Crystal & Symmetry & Case & Method & Remark & Result \\
\hline
LaYBi2 & R-3m, no. 166 & - & HSE12 & - & density of states within about 0.2 eV of the Fermi level 0.080 states/eV per atom; shear modulus (Hill average) 33.31 GPa; Young's modulus (Hill average) 83.25 GPa; elastic constant C11 97.94 GPa; elastic constant C12 28.71 GPa; elastic constant C13 40.17 GPa \\
VPt2S5Se & P3m1, no. 156 & - & HSE06+D3(BJ) & - & density of states within about 0.2 eV of the Fermi level 0.049 states/eV per atom; spin polarisation near the Fermi level 76.84 %; largest spin moment on one atom 1.241 μB \\
Ta2Os & P-3m1, no. 164 & - & DFT (LDA) & - & density of states within about 0.2 eV of the Fermi level 0.389 states/eV per atom \\
Zr2Sn & I4/mmm, no. 139 & - & DFT-PBEsol & - & density of states within about 0.2 eV of the Fermi level 0.803 states/eV per atom; mean Fermi velocity 2.874 10⁵ m/s; shear modulus (Hill average) 46.74 GPa; Young's modulus (Hill average) 123.0 GPa; elastic constant C11 149.6 GPa; elastic constant C12 117.0 GPa \\
LaFe2SbAs & Cmcm, no. 63 & - & rev-vdW-DF2 & - & density of states within about 0.2 eV of the Fermi level 0.995 states/eV per atom; spin polarisation near the Fermi level -46.23 %; largest spin moment on one atom 1.757 μB \\
CaCrMnP2 & I-4m2, no. 119 & +3% biaxial strain parallel to (100), zero out-of-plane strain & SCAN+rVV10 & - & density of states within about 0.2 eV of the Fermi level 0.498 states/eV per atom; spin polarisation near the Fermi level -32.03 %; largest spin moment on one atom 2.172 μB \\
AlB2-type VB2 & P6/mmm & +1.5% uniaxial strain along [0001] & DFT-PBEsol & - & density of states within about 0.2 eV of the Fermi level 0.415 states/eV per atom; mean Fermi velocity 4.839 10⁵ m/s; energy relative to the unstrained cell 2.336 meV/atom; uniaxial stress, positive in tension 6.824 GPa \\
Zn6In2N & Fm-3m, no. 225 & - & r²SCAN+SOC & doubtful: the k-mesh, or the interpolation on it, may be too coarse & density of states within about 0.2 eV of the Fermi level 0.227 states/eV per atom \\
infinite-layer SrCuO2 & - & ε_[100] = +2.25%, uniaxial & DFT (LDA) & - & density of states within about 0.2 eV of the Fermi level 0.186 states/eV per atom; mean Fermi velocity 6.543 10⁵ m/s \\
InGaTe2 & P4/mmm, no. 123 & P = 3 GPa & AM05 & - & density of states within about 0.2 eV of the Fermi level 0.431 states/eV per atom \\
In2Al2N3As & Pm, no. 6 & (001)-plane biaxial strain: -3% & DFT-PBEsol & - & density of states within about 0.2 eV of the Fermi level 0.148 states/eV per atom; energy relative to the unstrained cell 18.80 meV/atom; mean in-plane stress, positive in tension -6.535 GPa \\
NiAg3 & Pm-3m & - & MN15-L & doubtful & density of states within about 0.2 eV of the Fermi level 0.448 states/eV per atom; mean Fermi velocity 5.409 10⁵ m/s \\
TaHfS3Se & P3m1, no. 156 & - & MS2 & - & density of states within about 0.2 eV of the Fermi level 0.403 states/eV per atom \\
AgCuIn2 & Amm2, no. 38 & - & DFT (r2SCAN) & - & density of states within about 0.2 eV of the Fermi level 0.278 states/eV per atom; Drude plasma energy (mean over directions) 7.900 eV; resistivity times mean free path, ρλ (mean over directions) 10.15 10⁻¹⁶ Ω m² \\
LaHf2Al4 & I4/mmm, no. 139 & - & optB88-vdW & - & density of states within about 0.2 eV of the Fermi level 0.891 states/eV per atom \\
CaIrNiP2 & I-4m2, no. 119 & - & DFT (LDA) & - & density of states within about 0.2 eV of the Fermi level 0.598 states/eV per atom \\
YPd2Ga & Fm-3m & - & HISS & - & density of states within about 0.2 eV of the Fermi level 0.397 states/eV per atom; mean Fermi velocity 8.613 10⁵ m/s; elastic constant C11 145.2 GPa; elastic constant C12 100.3 GPa; elastic constant C44 -27.36 GPa \\
Y3PSe2 & P-3m1, no. 164 & - & MS2 & - & density of states within about 0.2 eV of the Fermi level 0.393 states/eV per atom \\
SrCu2Sn2 & C2/m, no. 12 & ε_[001] = +2%, uniaxial & BLYP & - & density of states within about 0.2 eV of the Fermi level 0.438 states/eV per atom; energy relative to the unstrained cell 1.717 meV/atom; uniaxial stress, positive in tension 1.202 GPa \\
TiTa2C2 & Immm, no. 71 & lattice fixed to that of HfTa2C2 & hybrid DFT (HSE06) & - & density of states within about 0.2 eV of the Fermi level 0.282 states/eV per atom \\
iron disilicide & P4/mmm, no. 123 & -2.4% biaxial strain parallel to (001), zero out-of-plane strain & MS2 & - & density of states within about 0.2 eV of the Fermi level 0.351 states/eV per atom; mean Fermi velocity 2.923 10⁵ m/s; energy relative to the unstrained cell 22.38 meV/atom; mean in-plane stress, positive in tension -12.82 GPa \\
Zn2Al & C2/m, no. 12 & - & r²SCAN+SOC & - & density of states within about 0.2 eV of the Fermi level 0.290 states/eV per atom \\
Zr2N & R-3m & - & TPSS & - & density of states within about 0.2 eV of the Fermi level 0.710 states/eV per atom; mean Fermi velocity 3.859 10⁵ m/s \\
AgCu2 & P63/mmc & - & DFT (LDA) & - & density of states within about 0.2 eV of the Fermi level 0.290 states/eV per atom \\
TaNi2 & Cmmm, no. 65 & - & HSE12 & - & density of states within about 0.2 eV of the Fermi level 0.579 states/eV per atom \\
orthorhombic NiGe & Pnma & +3% uniaxial strain along [010], other dimensions held & r²SCAN+rVV10 & - & density of states within about 0.2 eV of the Fermi level 0.307 states/eV per atom; uniaxial stress, positive in tension 6.103 GPa \\
YFeSi & P4/nmm & - & hybrid DFT (HSE06) & - & density of states within about 0.2 eV of the Fermi level 0.554 states/eV per atom \\
Cr2Ir & Cmcm & - & optB88-vdW & - & density of states within about 0.2 eV of the Fermi level 1.242 states/eV per atom \\
ScTa5 & P-62m, no. 189 & - & DFT (r2SCAN) & - & density of states within about 0.2 eV of the Fermi level 1.085 states/eV per atom; Drude plasma energy (mean over directions) 3.263 eV; Drude plasma energy (in the basal plane) 2.540 eV; Drude plasma energy (along c) 4.362 eV; resistivity times mean free path, ρλ (mean over directions) 14.69 10⁻¹⁶ Ω m²; resistivity times mean free path, ρλ (in the basal plane) 22.36 10⁻¹⁶ Ω m² \\
YHfAl & P4/nmm, no. 129 & - & r²SCAN+SOC & - & density of states within about 0.2 eV of the Fermi level 0.881 states/eV per atom \\
L12 Cu3Pt & - & - & DFT (r2SCAN) & - & density of states within about 0.2 eV of the Fermi level 0.427 states/eV per atom; Drude plasma energy (mean over directions) 6.822 eV; resistivity times mean free path, ρλ (mean over directions) 8.738 10⁻¹⁶ Ω m² \\
AuInSn & P2/m & - & optB86b-vdW & - & density of states within about 0.2 eV of the Fermi level 0.372 states/eV per atom \\